Computed values

formula, case, method, remark, O 1s BE shift (initial state only) vs. mean O BE of the defect-free film [eV], "O 1s BE shift (initial state only, same atom, defective minus pristine) [eV]"
a-InGaZnO4 obtained at a quenching rate of 3 K ps⁻¹, "O atom (bonded to 2 In and 1 Ga; 2.77 Å from the defect) at an O vacancy holding one H (charge +1; as H on metal; the missing O was bonded to 2 In and 1 Ga; nearest metals Ga at 1.8 Å, In at 2.0 Å, In at 2.4 Å, Zn at 3.2 Å and Zn at 3.3 Å)", r²SCAN, "not checked against measurements; a learned potential made the glass; without the cell's charged background, about 0.2 eV higher per unit of positive charge; with the core hole its sign may differ", 0.16, 0.12